Calculated properties

Within LDA on r²SCAN+rVV10 geometries, a free-standing (100) film of 6 cation layers cut from rutile (P42/mnm) TiO2 (2×2 cell, with 1 × (O replaced by 2 F) on each face per 54 Å² cell) (remark: not checked against measurements; these methods wrongly put other TiO2 phases below rutile) is found to have an energy relative to the bulk rutile (P42/mnm) phase and free HF and H2O at 0 K of 165.9 meV per cation.